Sr4Ir4AlCdSi2 (I4mm, tetragonal)
functional: HSE06 hybrid DFT
E$_{form}$: -0.6 eV per atom

LiGePSe (R3m)
functional: r2SCAN meta-GGA
E$_{form}$: -0.5 eV per atom

magnesium zirconium oxide MgZr$_3$O (Pm-3m)
functional: MACE-MPA-0 (machine-learned potential)
E$_{form}$: -1.1 eV per atom

ZnIn$_3$PTe$_3$Se (P1)
functional: PET-MAD-S 1.6 (machine-learned potential)
E$_{form}$: -0.5 eV per atom

scandium oxide bromide (Imma)
functional: BEEF-vdW
E$_{form}$: -2.8 eV per atom

ordered CaOBr$_{0.5}$Cl$_{0.5}$ (C2/m)
functional: r2SCAN+D3(BJ)
E$_{form}$: -2.4 eV per atom

HfZrCN (Pmma)
functional: OFR2
E$_{form}$: -1.4 eV per atom

Hf2RuPd (Fm-3m)
functional: DFT-LDA
remark: doubtful: it includes the strain energy of another functional's geometry
E$_{form}$: -0.7 eV per atom